We ran HSE06 ΔSCF on r2SCAN+rVV10 geometries on an Al atom (bonded to 3 C, and to O of the surface) of intact adsorbed AlEt3 on amorphous Al2O3 with 7.2 OH per nm² (coverage 0.90 per nm²) (remark: its lab check passed, but had no case like this; one small patch, and a learned potential made the glass; the surface is metastable, as it has a lower form) and found that its Al 2p3/2 CLS relative to the substrate component is -2.35 eV.
We ran RPBE ΔSCF on r2SCAN+rVV10 geometries on a surface Al atom (bonded to 6 Ni and 2 Al, and to N of the adsorbate; 0.2 Å above the adsorbate-free surface's top heavy atom) beside intact adsorbed MeNH2 on bare NiAl(110) (coverage 1.08 per nm²) (remark: its lab check passed, but had no case like this) and found that its Al 2p3/2 CLS relative to the substrate component is 0.31 eV.
We ran r2SCAN ΔSCF on r2SCAN+rVV10 geometries on an Al atom (in CH3AlCl; bonded to C and Cl, and to 2 N of the surface) of the adsorbed product of the step N-H* + AlMe2Cl → N-AlMeCl* + CH4 on NH2/H-terminated AlN(10-10) (one NH2 on each top-layer Al, one H on each top-layer N) (surface coverage 1.08 nm⁻²) (remark: not checked against measurements; the product may have lower forms) and found that its shift in Al 2p3/2 binding energy from that of Al bonded to 2 C and Cl in gas-phase dimethylaluminum chloride (DMAC) is -2.42 eV, its initial-state part of the Al 2p3/2 shift (relative to Al bonded to 2 C and Cl in gaseous AlMe2Cl) is -0.93 eV and its final-state (screening) part of the Al 2p3/2 shift (relative to Al bonded to 2 C and Cl in gaseous AlMe2Cl) is -1.49 eV.